Simulation summary

1. Hg2 Pb2 S3 Se1 (R3m, #160): optB88-vdW theoretical E$_g$ 0.6 eV
2. Er1 P1 S4 (I4$_1$/amd, #141): HSE06 hybrid DFT theoretical E$_g$ 0.0 eV
3. Al1 Co2 Si2 (P-3m1, #164): r2SCAN meta-GGA theoretical E$_g$ 0.0 eV
4. RbK2Cu3P2 (R-3m): HSE06 hybrid DFT theoretical E$_g$ 2.1 eV
5. La1 Sc2 Si1 (Cmcm, #63): HSE06 hybrid DFT theoretical E$_g$ 0.0 eV
6. Al1 Ta3 (Cmcm, #63): SCAN+rVV10 theoretical E$_g$ 0.0 eV [measured: Al1 Ta3 (phase not stated): band gap = 0 eV (metallic, no gap)]
7. Ge1 Pd2 Pt2 Si1 (P4mm, #99), periodic 1/1 multilayer: vdW-DF3-opt2 theoretical E$_g$ 0.0 eV
8. Ag1 Ga3 P2 Se2 (P-4m2, #115): r2SCAN meta-GGA theoretical E$_g$ 1.0 eV